Computed values

According to r2SCAN, Ga₆YCa₂(101̄0) surface (P6/mmm, no. 191) (6.3 Å thick) (remark: doubtful) has an electronic density of states near the Fermi level (within about 0.2 eV) of 0.612 states/eV per atom.
At the r2SCAN level, Ba2AuCu (R3m) shows an electronic density of states near the Fermi level (within about 0.2 eV) of 0.644 states/eV per atom and an average v_F of 3.573 10⁵ m/s.
According to r2SCAN, InZnScY(110) surface (F4̄3m, no. 216) (10.0 Å thick) has an electronic density of states near the Fermi level (within about 0.2 eV) of 0.856 states/eV per atom.
At the PBEsol level, the (111) surface of Mg2Sc6N (Fm-3m) (10.4 Å film) shows an electronic density of states near the Fermi level (within about 0.2 eV) of 1.561 states/eV per atom.
At the PBEsol level, Ni₅Pd₂Pt₂(100) surface (C2/m, no. 12) (15.6 Å thick) shows an electronic density of states near the Fermi level (within about 0.2 eV) of 1.636 states/eV per atom, a degree of spin polarisation around E_F of -62.30 % and a maximum site-projected spin moment of 0.839 μB.
At the PBEsol level, a (101)-oriented slab of Al₃PtRu₂ (~11 Å thick ({310} of the parent cubic lattice), outermost Al replaced by Ge) shows an electronic density of states near the Fermi level (within about 0.2 eV) of 0.591 states/eV per atom.
At the SOGGA level, Bi₂AuTe(112̄0) surface (R3̄m, no. 166) (8.3 Å thick) shows an electronic density of states near the Fermi level (within about 0.2 eV) of 0.653 states/eV per atom.
According to r2SCAN, GaCoRuMn(110) surface (F4̄3m, no. 216) (4.1 Å thick) has an electronic density of states near the Fermi level (within about 0.2 eV) of 0.612 states/eV per atom, a degree of spin polarisation around E_F of -16.22 % and a maximum site-projected spin moment of 4.264 μB.
According to v2-sregTM, CoTiGeSi(100) surface (Pmn2₁, no. 31) (5.7 Å thick) has an electronic density of states near the Fermi level (within about 0.2 eV) of 0.749 states/eV per atom.
According to PBEsol, the (10-10) surface of Ti2Co3Si (P63/mmc) (4.1 Å film) has an electronic density of states near the Fermi level (within about 0.2 eV) of 1.097 states/eV per atom.
According to PBEsol, D1a Cu₄Ti(100) surface (8.7 Å thick) has an electronic density of states near the Fermi level (within about 0.2 eV) of 0.639 states/eV per atom.
At the PBEsol level, AlIrMnNb (F4̄3m, no. 216) shows an electronic density of states near the Fermi level (within about 0.2 eV) of 0.122 states/eV per atom, an arithmetic mean of the Voigt and Reuss shear moduli of 116.2 GPa, an E_VRH of 301.0 GPa, a c11 of 399.6 GPa, a c12 of 167.6 GPa and a c44 of 116.3 GPa.
According to vdW-DF2, Cu₇Ag₃(101) surface (P4/mmm, no. 123) (11.2 Å thick) (remark: doubtful) has an electronic density of states near the Fermi level (within about 0.2 eV) of 0.255 states/eV per atom.
At the LDA level, ZnPt₂Ge₂(0001) surface (P3̄m1, no. 164) (10.3 Å thick) shows an electronic density of states near the Fermi level (within about 0.2 eV) of 0.224 states/eV per atom.
At the rev-vdW-DF2 level, a (110)-oriented slab of Pt₂YMg (≈7 Å thick, Mg → Al substitution at the outermost Mg sites) shows an electronic density of states near the Fermi level (within about 0.2 eV) of 0.343 states/eV per atom.
According to EV93, In₅Ni₆Mg(100) surface (C2/m, no. 12) (19.6 Å thick) has an electronic density of states near the Fermi level (within about 0.2 eV) of 0.554 states/eV per atom.
According to r2SCAN, Pt₂ScLaGe₂(101̄0) surface (P3̄m1, no. 164) (7.6 Å thick) has an electronic density of states near the Fermi level (within about 0.2 eV) of 0.609 states/eV per atom.
At the HISS+SOC level, a two-dimensional (2D) nanosheet of ReWS₃Se (Cm, no. 8) (1 monolayer) shows an electronic density of states near the Fermi level (within about 0.2 eV) of 0.382 states/eV per atom.
According to r²SCAN+D3(BJ)-ATM, Ga₄Rh₅Ti(110) surface (P4/mmm, no. 123) (8.3 Å thick) has an electronic density of states near the Fermi level (within about 0.2 eV) of 0.448 states/eV per atom.
According to PBEsol, the (110) surface of Pt4Pd5Zn (Pmmm) (9.0 Å film) has an electronic density of states near the Fermi level (within about 0.2 eV) of 1.565 states/eV per atom.
At the LDA level, SnIr₂U₂(100) surface (P4/mbm, no. 127) (3.8 Å thick) shows an electronic density of states near the Fermi level (within about 0.2 eV) of 2.279 states/eV per atom, a degree of spin polarisation around E_F of 51.95 % and a maximum site-projected spin moment of 1.407 μB.
At the rMGGAC level, a (001) film of Cr2TeO6 (about 9 Å thick, with Se for the outermost O) (remark: doubtful) shows an electronic density of states near the Fermi level (within about 0.2 eV) of 0.298 states/eV per atom, a degree of spin polarisation around E_F of 9.32 % and a maximum site-projected spin moment of 2.876 μB.
According to mBEEF, Al₂Nb₃ (P4/mbm, no. 127) has an electronic density of states near the Fermi level (within about 0.2 eV) of 0.401 states/eV per atom.
According to LDA, copper germanide (Pm3̄m, no. 221) has an electronic density of states near the Fermi level (within about 0.2 eV) of 0.309 states/eV per atom and an average v_F of 10.23 10⁵ m/s.